Simulation summary

1. ZnF$_2$(110) surface, ligand transfer F* + SiBr4 → Br* + SiFBr3, which hands Br to a top Zn atom (originally bonded to 5 F), 1.65 nm^2 surface supercell: r2SCAN+rVV10 (remark: this method missed its lab check on barriers; a more strongly bound state lies off this path) E$_a$,overall (largest rise from any state to a later one, incl. desorption) 0.70 eV
2. polar orthorhombic (Pca21) Hf$_{0.5}$Zr$_{0.5}$O$_2$ with Tm on 12.5% of the cation sites and compensating vacancies on 3.12% of the O sites, 0 GPa, Hf$_{14}$Zr$_{14}$Tm$_4$O$_{62}$ quasirandom supercell, single configuration, single domain, 1-axis on the long axis, 3-axis on the polarization vector as defined from cubic fluorite: r2SCAN+rVV10 (remark: not checked against measurements) stress-form piezoelectric constant (e31) 0.09 C m⁻², stress-form piezoelectric constant (e32) -1.13 C m⁻², stress-form piezoelectric constant (e15) 0.23 C m⁻², stress-form piezoelectric constant (e24) 0.76 C m⁻²
3. amorphous Ga-Zn oxide (Ga:Zn = 1:5), O atom (bonded to 1 Ga and 3 Zn; 3.26 Å from the defect) at interstitial H (charge -1; as H on metal; nearest metals Zn at 1.6 Å, Ga at 2.6 Å, Zn at 2.7 Å, Zn at 3.0 Å and Ga at 3.0 Å): HSE06 on r2SCAN geometries (remark: such values missed their lab check; a learned potential made the glass; usually not the lowest form at this charge; includes a lasting rearrangement of the glass) NQCC C_Q for ¹⁷O 2.77 MHz
4. a-SiO$_2$ with 4.1 surface OH sites per nm², loss peak (mostly the O-H stretch of hydrogen-bonded OH bonded to Si; the higher in wavenumber of 2 such) in the infrared difference spectrum (after less before, reacting groups only, field normal to the surface, 20 cm-1 line width) of the step O-H* + O-Hf(OH)3* → (O)2Hf(OH)2* + H2O (earlier: HfCl4 binds at O-H and loses Cl as HCl, then H2O replaces the grafted group's Cl with OH, releasing HCl (three times)), supercell cross-section 1.5 nm²: r2SCAN+rVV10 (remark: not checked against measurements; one small patch, and a learned potential made the glass; the product may have lower forms) infrared (IR) absorption intensity lost per simulation cell, as for one line of the same height 25 km/mol
5. the aqueous cleavage of the Si-Si bond of SiF2-Si on an edge of a ten-atom cage cut from silicon and capped with H, as on a (100) face (a cluster model of silicon) by F⁻ with NH4⁺, 3 further explicit waters, etchant at 1 mol/L, its parts already together, an alternative to the lowest path found, associative path: r2SCAN-D4/SMD//B3LYP-D4 (remark: this method missed its lab check; rough, as a constrained structure stands in for a saddle) ΔG‡(25 °C, largest rise from reactants or any earlier minimum) 45.2 kJ/mol
6. H-terminated diamond(100)-(2×1), one H per dimer atom, etch step (*C)2(*CH)CH + CF3(g) → (*C)2(*CH)C• + CHF3(g) (CF3• taking H), supercell cross-section 1.01 nm²: HSE06-D3(BJ)//r2SCAN+rVV10 with a CCSD(T) cluster correction (remark: this method missed its lab check on barriers; semilocal DFT tends to lower or remove radicals' barriers) reaction barrier measured from the adsorbed initial state 0.45 eV, E(TS) − E(separated reactants) 0.33 eV, activation energy of the reverse reaction starting from the adsorbed products 0.65 eV, effective activation energy E$_a$,eff (largest rise from any state to any subsequent state, desorption included) 0.45 eV
7. SiO$_2$ on Si$_{0.5}$Ge$_{0.5}$(001) pseudomorphic to Si, Si dangling bond (backed by two Si and one Ge, a centre of the Pb family) near the interface, 0.9 Å into the Si0.5Ge0.5 from interface 1, total charge 0, reaction: Si• + HCl → Si-Cl + H: LC-ωPBE (remark: one path at one site in one model; the released atom ends up bonded, not free; the products have a lower arrangement; not checked against measurements) energy of the final state with respect to the neutral dangling bond plus free HCl 0.27 eV
8. W (Im$\bar{3}$m), freestanding 1.12 nm (110) film, slab of 5 atomic layers, ordered N adlayer (7 atoms/nm²) on the top surface, 300 K, transport along [001]: PBEsol on rescaled r2SCAN geometries (remark: not checked against measurements) ballistic conductance per unit width 12.6 G₀/nm, ballistic conductance normalised to cross-sectional area 0.876 ×10¹⁵ S/m², ballistic conductance per unit area relative to bulk 0.885, conductivity relative to bulk at the same constant relaxation time 0.607, fraction of the adsorbate-free film's ballistic conductance along the same lattice direction 0.683
9. RuO$_2$ (P4$_2$/mnm), one S atom captured by the O monovacancy, 3 Ru and 1 O around the S atom, energy to form the vacancy counted, S$_2$ gas as the S source, removed O placed in a pure O reservoir: r2SCAN+rVV10 on rescaled r2SCAN geometries (remark: not checked against measurements; run without spin, though r2SCAN would give the crystal moments) energy of solution ΔE$_{sol}$ (ZPE not included) 2.30 eV, heat of solution with the ZPE correction calculated in r2SCAN 2.36 eV
10. bare monoclinic HfO2(-111), ordered monolayer of the carboxylic acid C7H5F9O2 (R-COOH → RCOO* + H*, R = 1H,1H,2H,2H-perfluorohexyl, H* on a surface anion), 2.29 molecules per nm², 1 per cell: rev-vdW-DF2 (remark: this kind of calculation missed its lab check) coating thickness t (highest atom of the surface before coating to highest atom of the monolayer, H ignored) 6.5 Å
11. outward F diffusion at Ir(111), the most weakly bound atom of an adsorbed layer of 5.2 F atoms/nm² (3 per cell), with the others left on the surface, from its most stable site 2.15 to 4.3 Å deep to that on the surface: RPBE on rescaled rev-vdW-DF2 geometries (remark: not checked against measurements; metastable, as a structure with a displaced host atom lies over 1 eV lower; the saddle leads to a state with a displaced host atom; the saddle leads to a state with another adatom moved; not the effective barrier, as the route passes a lower minimum that would trap the atom) saddle-point energy relative to the initial site, ZPE not included 0.05 eV
12. wurtzite ZnO(0001) with a bridging hydroxyl coverage of 5.6 OH/nm², reaction O-Sn(iPr)(NMe2)2* + H2O → O-Sn(iPr)(NMe2)(OH)* + HNMe2 (co-reactant's ligand exchange; following O-H* + Sn(iPr)(NMe2)3 → O-Sn(iPr)(NMe2)2* + HNMe2; the grafted Sn is bonded to one O and one OH of the surface), periodic surface cell, 1.08 nm²: transition-state theory on r2SCAN+rVV10 (remark: this method missed its lab check on barriers; a higher saddle may lie on the way; a lower path may exist; the barrier may be largely the molecule's release from another site; the polar slab has an unscreened field) log10(rate/s⁻¹) per free site from the gas at 1 Torr, 300 °C 2.5, log10(rate/s⁻¹) per free site from the gas at 1 Torr, 400 °C 2.4, log10 k$_{ads}$→TS (k in s⁻¹) at 100 °C -0.8, log10 k$_{ads}$→TS (k in s⁻¹) at 200 °C 2.3, log10 k$_{ads}$→TS (k in s⁻¹) at 300 °C 4.3, log10 k$_{ads}$→TS (k in s⁻¹) at 400 °C 5.7
13. Si-site Sb at the symmetric tilt grain boundary with (114) boundary plane and [1$\bar{1}$0] tilt axis in C11b MoSi$_2$, solute on the Si site 3.5 Å away from the interface plane, boundary area of 0.81 nm² per solute atom: r²SCAN (remark: not checked against measurements) solute segregation energy, referenced to a substitutional site in bulk MoSi$_2$ (negative values favour segregation) -0.05 eV
14. ordered Hf$_{0.5}$Zr$_{0.5}$O$_2$ (Pc), Hf-site Mn, polar orthorhombic phase, Hf and Zr in alternate (001) planes, charge 0, spin 3/2, about C1 symmetry, nucleus: Mn with 6 O at 1.85 to 2.06 Å, part of the defect and with the most spin: DD-PBE0 on HSE06 geometries (remark: transition-metal guests' couplings missed their lab check; the orbital term is left out, and may be large) isotropic ⁵⁵Mn HFC a$_{iso}$ -125 MHz, dipolar part T of the ⁵⁵Mn hyperfine interaction (A∥ = a$_{iso}$ + 2T) 6.44 MHz
15. F-covered Si$_{0.5}$Ge$_{0.5}$(100) surface (2×1, 1 F on each dimer atom), etch step H(g) → H (on the site's neighbour Ge), with the surface's Ge-Ge parted (the first reaction of H• near the Si-Ge back bond of (*Ge)(*GeF)(*Si)SiF), near the site: one Ge that starts bonded to Si at 2.39, Ge at 2.44, Ge at 2.44 and Ge at 2.45 Å, 1.22 nm² cell: rev-vdW-DF2//r2SCAN+rVV10 (remark: not checked against measurements; one random arrangement of the alloy) E$_{rxn}$ (product minus isolated reactants) -1.25 eV
16. reaction Co(tmeda)Cl2* → Co(CH3N(CH3)CH2CHN(CH3)CH3)Cl2* + H* on Si-terminated CoSi2(111) precovered with 5.4 CH3 per nm², 1.49 nm² cell, tmeda: tetramethylethylenediamine: harmonic transition-state theory on optB88-vdW//rev-vdW-DF2 (remark: the same calculation in rev-vdW-DF2 missed its lab check on clean surfaces' barriers; the surface itself rearranges; any barrier to entering the layer is left out; only an estimate, as no saddle converged; may be too fast, as any rise to the separated fragments isn't counted) log10 of the unblocked reaction probability per gas-surface encounter at 300 °C (no blocking by the layer) 0.0
17. adsorbate-free Ag(111) surface, ordered monolayer of the phosphonic acid C4H11O3P (R-PO(OH)2 → RPO3* + H2, R = butyl), Γ = 4.63 molecules nm⁻², 1/cell: optB88-vdW on rev-vdW-DF2 geometries (remark: not checked against measurements) per-molecule reaction energy ΔE$_r$ (from the uncoated surface and gaseous reactant, ΔE$_r$ < 0 favorable) -0.14 eV
18. bare molybdenum (110) substrate, band of the C-H stretch of CH3 bonded to In and Mo (the lower in wavenumber of 2 such; one mode per cell) at the reacting site after the step InMe3 → InMe2* + Me*, supercell cross-section 1.1 nm²: r2SCAN+rVV10 (remark: not checked against measurements; the product may have lower forms) IR intensity per cell with the field normal to the surface 3.7 km/mol
19. bare α-Al2O3(0001), reaction SiH2Cl2 → SiH2Cl* + Cl* (dissociative adsorption), slab area 1.37 nm² per cell: HSE06-D3(BJ)//r2SCAN+rVV10 (remark: r2SCAN+rVV10 missed its lab check on barriers) ΔE‡ relative to the adsorbed reactants 0.21 eV, ΔE‡ relative to separated reactants -0.88 eV, reverse activation energy 1.14 eV
20. TiN(111), with a full layer of NH in the places of the next N, reaction N-H* + AlMe2(OiPr) → N-AlMe(OiPr)* + CH4 (first ligand exchange), 0.93 nm² cell: r2SCAN+rVV10 (remark: not checked against measurements) E$_{ads}$ before reaction (negative = bound) -1.39 eV, energy of reaction between isolated reactants and isolated products -2.25 eV, reaction energy excluding product desorption (separated reactants to adsorbed products) -2.47 eV, product desorption energy 0.22 eV
21. P-for-Al substitution at the Σ5 (210)[001] symmetric tilt grain boundary in RuAl of CsCl type, solute on the Al site 0.2 Å away from the interface plane, boundary area of 1.19 nm² per solute atom: r²SCAN (remark: not checked against measurements) solute segregation energy, referenced to a substitutional site in bulk RuAl (negative values favour segregation) -0.27 eV
22. dissociation of adsorbed SiH$_3$CH$_3$ into adsorbed SiH$_2$CH$_3$ and H on the Cl-covered, Si-terminated NiSi$_2$(111) surface (9.5 Cl nm⁻²), cell cross-section 1.15 nm^2: RPBE//rev-vdW-DF2 (remark: the surface itself rearranges; the layer rearranges into a higher form than its reference, and a lower one may exist; the reactant is unbound in this method, so this means little) forward barrier E$_a$,fwd, referenced to the adsorbed reactant 2.65 eV
23. bixbyite In2O3 (Ia-3), Mo on In's site, charge +1, spin 1, on the In site with 6 O at a mean 2.19 Å, about C2 symmetry, nucleus: In with 6 O at 2.13 to 2.26 Å, 3.38 Å from the atom with the most spin, mean of 2 alike: r2SCAN on HSE06 geometries e²Qq/h of ¹¹⁵In 109 MHz, N↑ − N↓ in the atom's Voronoi cell 0.011 electrons
24. rhombohedral (R3m) InGaZnO$_4$ in which 6.25% of the Ga is replaced by Sc ([Sc] = 7.7×10²⁰ cm⁻³), gallium and zinc occupying different crystal layers, neutral dopant superlattice, r2SCAN cell parameters of the undoped host, SOC excluded: TASK on r2SCAN geometries (remark: not checked against measurements) VBM energy of the doped crystal relative to the pristine VBM, after alignment at the host cores 0.001 eV, retained spectral weight at the valence band maximum (VBM) 99 %, proportion of the VBM wavefunction residing on Sc 0.1 %, doping-induced conduction band edge shift (aligned at the host cores) 0.078 eV, Bloch character retained by the conduction band edge 98 %, Sc character at the bottom of the conduction band 0.4 %
25. non-crystalline In–Ga–Zn oxide with [In]:[Ga]:[Zn] = 1:1:4, O atom (bonded to 1 In, 1 Ga and 1 Zn; to 1 In, 1 Ga and 2 Zn without the defect; 3.95 Å from the defect) at an O vacancy holding one H (charge -1; as H on metal; the missing O was bonded to 2 Ga and 2 Zn; nearest metals Zn at 1.3 Å, Ga at 1.9 Å, Ga at 2.4 Å, Zn at 2.5 Å and Zn at 2.9 Å): LAK on r2SCAN geometries (remark: such values missed their lab check; a learned potential made the glass; metals trap two of the electrons, and in HSE06 such forms are almost never as stable as charge +1) NQCC C_Q for ¹⁷O 5.37 MHz
26. the aqueous cleavage of the Si-H bond of Si(SiH3)2F-H (a cluster model of silicon) by NH2O⁻, 3 further explicit waters, etchant at 1 mol/L, associative path: r2SCAN-D4/SMD//B3LYP-D4 (remark: this method missed its lab check) ΔG of the reactant complex vs. separated reactants (25 °C) 21.2 kJ/mol, free energy of intermediate 1 (adduct) at 25 °C with respect to the separated reactants -21.5 kJ/mol, G$_{rel}$(TS2) at 25 °C (Si–O bond making, isolated reactants = 0) 15.8 kJ/mol, relative free energy at 25 °C of the adduct formed as the second intermediate, with the sum of the isolated reactants set to zero -2.1 kJ/mol, ΔG of the third saddle point relative to separated reactants, concerted Si-H breaking and H transfer, 25 °C 17.3 kJ/mol, free energy of the product complex with respect to the isolated reactants at 25 °C -108.4 kJ/mol
27. bond scission in Mo(HBr)(NH)Br$_3$* to give Mo(NH)Br$_3$* and HBr* on a β-Mo$_2$N(001) slab terminated by Mo and N atoms: RPBE//rev-vdW-DF2 forward barrier E$_a$,fwd, referenced to the adsorbed reactant 0.97 eV
28. one Hf atom on free-standing monolayer 1H-MoSe2 with O in place of one Se of the upper face, at the transition state for passing through: r2SCAN+rVV10 (remark: the highest hop lies on one face, not in the crossing) height above the mid-plane of the sheet -2.57 Å, net atomic charge of Hf from Bader analysis 1.44 e, Hirshfeld-partitioned spin magnetization on Hf 0.48 μB, net spin magnetization 2 μB, minimum Hf–Se distance 2.38 Å, minimum Hf–Mo distance 2.70 Å
29. polar orthorhombic HfO$_2$ (space group Pca2_1) with 6.25% of the cations replaced by Sc and 3.12% of the anions replaced by H, all stresses relaxed to zero, one SQS model Hf$_{30}$Sc$_2$O$_{62}$H$_2$, homogeneous (not domain-wall) switching with polar and spacer layers swapped: r2SCAN+rVV10 (remark: not checked against measurements; another path to the same state is lower) polarisation switching barrier 102.3 meV per formula unit
30. amorphous oxide of In and Ga in the atomic ratio 3:1, O atom (bonded to 4 In; 3.83 Å from the defect) at an O vacancy holding two H (charge +2; as one H on metal and a hydroxyl; the missing O was bonded to 2 In and 2 Ga; nearest metals Ga at 1.8 Å, In at 2.4 Å, Ga at 2.4 Å, In at 2.4 Å and Ga at 3.4 Å): r²SCAN (remark: not checked against measurements; a learned potential made the glass; without the cell's charged background, about 0.2 eV higher per unit of positive charge; with the core hole its sign may differ) initial-state chemical shift of the O 1s binding energy from its mean in the defect-free film 0.30 eV, O 1s binding energy shift without final-state effects, relative to the same atom in the absence of the defect -0.06 eV
31. bare m-ZrO$_2$(001) surface, ordered monolayer of the sulfonic acid C8H18O3S (R-SO3H → RSO3* + H*, R = octyl, H* on a surface anion), Γ = 2.48 molecules nm⁻², 2/cell: optB88-vdW on rev-vdW-DF2 geometries (remark: not checked against measurements; the surface may rebuild to a lower form; includes a rearrangement of the surface) per-molecule reaction energy ΔE$_r$ (from the uncoated surface and gaseous reactant, ΔE$_r$ < 0 favorable) -3.70 eV
32. a-La$_2$O$_3$/a-HfO$_2$ interface with a nearby oxygen vacancy, z = 0.4 Å into a-HfO$_2$ (z = 0 at interface 2), bonding neighbors: 3 Hf, 1 La: HSE06 (remark: one site in one model; shallow levels aren't counted; a lower structure may be missing) q(E$_F$ = E$_{VBM}$), a-La$_2$O$_3$ 2 e, defect charge state with the Fermi level at the conduction band edge of amorphous La$_2$O$_3$ -2 e